ωB97M-V//r²SCAN+rVV10 gives O3 adsorbed on bare diamond(100), with symmetric dimers (2×1) (coverage 0.99 per nm², intact) (remark: the same calculation in r2SCAN+rVV10 missed its lab check) a binding energy to the surface (negative if bound) of -5.45 eV.
rev-vdW-DF2 gives Ru(Me-amd)2(CO)2 adsorbed on Ru(10-15) precovered with 5.9 O per nm² (1.69 nm² cell, Me-amd: N,N'-dimethylacetamidinate) (remark: this method missed its lab check on clean surfaces; the layer rearranges into a higher form than its reference, and a lower one may exist; the search may have missed a lower arrangement of the layer) a ΔE_ads (negative for stable adsorption) of -3.88 eV.
rev-vdW-DF2 predicts that CH₃ adsorbed on Rh(111) already carrying 11.9 O adatoms per square nanometre (slab area 1.01 × 10⁻¹⁴ cm² per cell) (remark: this method missed its lab check on clean surfaces) has a ΔE_ads (negative for stable adsorption) of -1.88 eV and an E_ads − E_ads(clean surface), positive if weaker of 0.25 eV.
rev-vdW-DF2 gives CH3 adsorbed on Mo(110) precovered with 2.3 (EtCp) per nm² (1.75 nm² cell) (remark: this method missed its lab check on clean surfaces) a ΔE_ads (negative for stable adsorption) of -2.51 eV.
rev-vdW-DF2 gives additional F atom adsorbed on the Si-terminated (112) surface of tetragonal MoSi₂ carrying 16.9 preadsorbed F per nm² (slab area 1.24 × 10⁻¹⁴ cm² per cell) (remark: this method missed its lab check on clean surfaces; the surface itself rearranges; the layer has a lower arrangement that the search missed; may include a further rebuilding of the surface) a ΔE_ads (negative for stable adsorption) of -4.52 eV and an E_ads − E_ads(clean surface), positive if weaker of 1.09 eV.
RPBE//rev-vdW-DF2 predicts that adsorbed cyclic CH(CH₂CH₃)CH₂CH₂CH₂CH₂ on the RuAl(110) surface exposing both Al and Ru (remark: the same calculation in rev-vdW-DF2 missed its lab check) has a ΔE_ads (negative for stable adsorption) of 0.25 eV and a formation energy ΔEf with respect to gaseous CH₄ and H₂ of 5.92 eV.
optB88-vdW//rev-vdW-DF2 predicts that atomic I adsorbed on Al-terminated θ-CuAl2(001) precovered with 3.4 CH3CH(CH2)CH3 per nm² (slab area 1.46 × 10⁻¹⁴ cm² per cell) (remark: the same calculation in rev-vdW-DF2 missed its lab check on clean surfaces; the surface itself rearranges) has a ΔE_ads (negative for stable adsorption) of -2.94 eV and an E_ads − E_ads(clean surface), positive if weaker of -0.11 eV.
ωB97M-V//r²SCAN+rVV10 predicts that PH₃ adsorption complex on hydroxylated m-ZrO₂(-111) (2.3 terminal OH/nm², 2.3 bridging OH/nm², 2.3 H₂O/nm²) (molecular adsorption, coverage 0.75 nm⁻²) (remark: not checked against measurements) has a binding energy to the surface (negative if bound) of -0.64 eV.
RPBE-D3//r²SCAN+rVV10 predicts that InMe3 adsorbed on β-Si3N4(0001) with 6.0 Si-H and 6.0 NH per nm² (molecular adsorption, coverage 0.67 nm⁻²) (remark: not checked against measurements) has a binding energy to the surface (negative if bound) of -0.72 eV.
rev-vdW-DF2//r²SCAN+rVV10 predicts that Ta(NtBu)(NEt2)3 adsorbed on a free monolayer of WS2 (molecular adsorption, coverage 0.72 nm⁻²) (remark: not checked against measurements) has a binding energy to the surface (negative if bound) of -0.98 eV.
rev-vdW-DF2 predicts that atomic F adsorbed on Si-terminated NbSi2(10-12) precovered with 13.7 Si per nm² (1.53 nm² cell) (remark: this method missed its lab check on clean surfaces; the surface itself rearranges; the layer has a lower arrangement that the search missed) has a ΔE_ads (negative for stable adsorption) of -5.47 eV and an E_ads − E_ads(clean surface), positive if weaker of -0.32 eV.
RPBE//rev-vdW-DF2 predicts that SiH₂Cl₂ adsorbed on the Si-terminated CoSi₂(111) surface pre-covered by 9.0 Cl nm⁻² (slab area 1.12 × 10⁻¹⁴ cm² per cell) (remark: the same calculation in rev-vdW-DF2 missed its lab check on clean surfaces; the surface itself rearranges; may include a further rebuilding of the surface) has a ΔE_ads (negative for stable adsorption) of 0.14 eV and an E_ads − E_ads(clean surface), positive if weaker of -0.04 eV.